Sc2IrZn (P4/mmm) by r2SCAN → states at Fermi level with spin-orbit coupling 0.39 per eV per atom, cohesive energy with spin-orbit coupling 4.74 eV/atom